First-principles data

formula & space group & theory & result \\
\hline
Mg₂LiCs₃Br₈ & P3̄m1 & r2SCAN+rVV10 & Li-site Vzz -0.011 ×10²¹ V/m²; EFG asymmetry parameter η at the Li site 0.00; abs(CQ) for Li 0.011 MHz; max. NQR freq. (Li) 0.005 MHz; Mg-site Vzz -1.07 ×10²¹ V/m²; EFG asymmetry parameter η at the Mg site 0.00 \\
AlHf₄P & P4/mcc & r2SCAN & Hf-site Vzz 7.74 ×10²¹ V/m²; EFG asymmetry parameter η at the Hf site 0.38; abs(CQ) for Hf 631 MHz; max. NQR freq. (Hf) 133 MHz; Al-site Vzz 1.01 ×10²¹ V/m²; EFG asymmetry parameter η at the Al site 0.00 \\
Sn₃PdBa & I4mm & r2SCAN & Ba-site Vzz 2.02 ×10²¹ V/m²; EFG asymmetry parameter η at the Ba site 0.00; abs(CQ) for Ba 11.5 MHz; max. NQR freq. (Ba) 5.77 MHz \\
BaCa2WN4 & Pbca & r2SCAN & Ba-site Vzz 8.42 ×10²¹ V/m²; EFG asymmetry parameter η at the Ba site 0.99; abs(CQ) for Ba 48.1 MHz; max. NQR freq. (Ba) 27.7 MHz; W-site Vzz 6.89 ×10²¹ V/m²; EFG asymmetry parameter η at the W site 0.40 \\
MoW₂Ta₈ & C2/m & r2SCAN & W-site Vzz -1.91 ×10²¹ V/m²; EFG asymmetry parameter η at the W site 0.67; Mo-site Vzz 0.61 ×10²¹ V/m²; EFG asymmetry parameter η at the Mo site 0.29; abs(CQ) for Mo 0.323 MHz; max. NQR freq. (Mo) 0.095 MHz \\
FeY₃Ca & Pm3̄m & r2SCAN & Ca-site Vzz 0.00 ×10²¹ V/m²; Y-site Vzz -8.44 ×10²¹ V/m²; EFG asymmetry parameter η at the Y site 0.00; Fe-site Vzz 0.00 ×10²¹ V/m² \\
Cu₂RhHf & I4/mmm & r2SCAN & Cu-site Vzz -1.89 ×10²¹ V/m²; EFG asymmetry parameter η at the Cu site 0.00; abs(CQ) for Cu 10.0 MHz; max. NQR freq. (Cu) 5.02 MHz \\
PaFr₃Se₈ & I4̄2m & r2SCAN+rVV10 & Pa-site Vzz -20.9 ×10²¹ V/m²; EFG asymmetry parameter η at the Pa site 0.00 \\
Nb₂LaFrO₇ & P4/mmm & r2SCAN & Nb-site Vzz -6.26 ×10²¹ V/m²; EFG asymmetry parameter η at the Nb site 0.00; abs(CQ) for Nb 48.5 MHz; max. NQR freq. (Nb) 8.08 MHz \\
VSn4 & Im-3m & r2SCAN & V-site Vzz 0.02 ×10²¹ V/m²; Sn-site Vzz -22.4 ×10²¹ V/m²; EFG asymmetry parameter η at the Sn site 0.00 \\
C₉H₁₀NO₁₂Pr & P1̄ & r2SCAN+rVV10 & N-site Vzz -8.54 ×10²¹ V/m²; EFG asymmetry parameter η at the N site 0.27; abs(CQ) for N 4.22 MHz; max. NQR freq. (N) 3.45 MHz \\
ZnTe & Cmcm & r2SCAN+rVV10 & Zn-site Vzz 0.78 ×10²¹ V/m²; EFG asymmetry parameter η at the Zn site 0.94; abs(CQ) for Zn 2.31 MHz; max. NQR freq. (Zn) 0.616 MHz; Te-site Vzz 2.63 ×10²¹ V/m²; EFG asymmetry parameter η at the Te site 0.78 \\
Ag₃Ca₂Ge & Fmmm & r2SCAN & Ge-site Vzz 6.88 ×10²¹ V/m²; EFG asymmetry parameter η at the Ge site 0.00; abs(CQ) for Ge 32.6 MHz; max. NQR freq. (Ge) 5.43 MHz \\
Co₂Y₃La₂ & C2/m & r2SCAN & La-site Vzz 11.5 ×10²¹ V/m²; EFG asymmetry parameter η at the La site 0.10; abs(CQ) for La 57.2 MHz; max. NQR freq. (La) 12.3 MHz; Co-site Vzz 8.72 ×10²¹ V/m²; EFG asymmetry parameter η at the Co site 0.07 \\
La₅Ca₂Si₂ & Cmce & r2SCAN & Ca-site Vzz -0.94 ×10²¹ V/m²; EFG asymmetry parameter η at the Ca site 0.71; abs(CQ) for Ca 0.925 MHz; max. NQR freq. (Ca) 0.188 MHz; Si-site Vzz 2.07 ×10²¹ V/m²; EFG asymmetry parameter η at the Si site 0.55 \\
CaB₂N₂H₁₀ & C2 & r2SCAN+rVV10 & Ca-site Vzz -5.20 ×10²¹ V/m²; EFG asymmetry parameter η at the Ca site 0.09; abs(CQ) for Ca 5.13 MHz; max. NQR freq. (Ca) 1.10 MHz; B-site Vzz -0.27 ×10²¹ V/m²; EFG asymmetry parameter η at the B site 0.39 \\